Simulation summary

r²SCAN run on MoP2O8 [#18] finished: Kurtz–Perry effective second-harmonic generation coefficient d_KP = 0.75 pm/V, maximum SHG coefficient d for parallel pump and harmonic polarizations = 1.03 pm/V, Miller's delta = 0.099 pm/V
r²SCAN run on CaSc2HfS6 [#146] finished: Kurtz–Perry effective second-harmonic generation coefficient d_KP = 11.0 pm/V, maximum SHG coefficient d for parallel pump and harmonic polarizations = 16.4 pm/V, Miller's delta = 0.056 pm/V
r²SCAN run on Zn2InSbO6 [#146] finished: Kurtz–Perry effective second-harmonic generation coefficient d_KP = 1.74 pm/V, maximum SHG coefficient d for parallel pump and harmonic polarizations = 2.64 pm/V, Miller's delta = 0.049 pm/V
r²SCAN run on CdAl4Sb4S [#160] finished: Kurtz–Perry effective second-harmonic generation coefficient d_KP = 44.2 pm/V, maximum SHG coefficient d for parallel pump and harmonic polarizations = 64.8 pm/V, Miller's delta = 0.080 pm/V
r²SCAN run on AlPO4 tridymite [#186] finished: Kurtz–Perry effective second-harmonic generation coefficient d_KP = 0.13 pm/V, maximum SHG coefficient d for parallel pump and harmonic polarizations = 0.22 pm/V, Miller's delta = 0.152 pm/V
r²SCAN run on Sc11Nb3O24 [#1] finished: Kurtz–Perry effective second-harmonic generation coefficient d_KP = 0.68 pm/V, maximum SHG coefficient d for parallel pump and harmonic polarizations = 1.37 pm/V, Miller's delta = 0.012 pm/V
r²SCAN run on Ba2Si3O8 [P21] finished: Kurtz–Perry effective second-harmonic generation coefficient d_KP = 0.07 pm/V, maximum SHG coefficient d for parallel pump and harmonic polarizations = 0.14 pm/V, Miller's delta = 0.014 pm/V
r²SCAN run on Zn2Sn3O8 [#186] finished: Kurtz–Perry effective second-harmonic generation coefficient d_KP = 0.98 pm/V, maximum SHG coefficient d for parallel pump and harmonic polarizations = 1.03 pm/V, Miller's delta = 0.036 pm/V
r²SCAN run on monoclinic perovskite BiScO3 finished: Kurtz–Perry effective second-harmonic generation coefficient d_KP = 0.00 pm/V, maximum SHG coefficient d for parallel pump and harmonic polarizations = 0.00 pm/V
r²SCAN run on cubic Na3SbSe4 [#217] finished: Kurtz–Perry effective second-harmonic generation coefficient d_KP = 28.0 pm/V, maximum SHG coefficient d for parallel pump and harmonic polarizations = 38.3 pm/V, refractive index = 2.334, Miller's delta = 0.318 pm/V
r²SCAN run on AsS2 [#4] finished: Kurtz–Perry effective second-harmonic generation coefficient d_KP = 15.5 pm/V, maximum SHG coefficient d for parallel pump and harmonic polarizations = 35.8 pm/V, Miller's delta = 0.059 pm/V
r²SCAN run on CaGa4O7 [Pmn21] finished: Kurtz–Perry effective second-harmonic generation coefficient d_KP = 0.86 pm/V, maximum SHG coefficient d for parallel pump and harmonic polarizations = 1.43 pm/V, Miller's delta = 0.093 pm/V
r²SCAN run on KLiSi2O5 [#4] finished: Kurtz–Perry effective second-harmonic generation coefficient d_KP = 0.16 pm/V, maximum SHG coefficient d for parallel pump and harmonic polarizations = 0.23 pm/V, Miller's delta = 0.059 pm/V
r²SCAN run on Ba5(BO3)3Br [#20] finished: Kurtz–Perry effective second-harmonic generation coefficient d_KP = 0.62 pm/V, maximum SHG coefficient d for parallel pump and harmonic polarizations = 0.84 pm/V, Miller's delta = 0.062 pm/V
r²SCAN run on AgMg2GaTe4 [#121] finished: Kurtz–Perry effective second-harmonic generation coefficient d_KP = 32.4 pm/V, maximum SHG coefficient d for parallel pump and harmonic polarizations = 44.3 pm/V, Miller's delta = 0.170 pm/V
r²SCAN run on Ba3Sr9Al4O16F4 [P422] finished: Kurtz–Perry effective second-harmonic generation coefficient d_KP = 0.00 pm/V, maximum SHG coefficient d for parallel pump and harmonic polarizations = 0.00 pm/V